| crystal | symmetry | method | remark | E_mix (ref. YRhSi and YRhPb, both P4/nmm) [meV/atom] |
|---|---|---|---|---|
| Y2Rh2PbSi | Imma | LDA | doubtful: it includes the strain energy of another functional's geometry | 62.23 |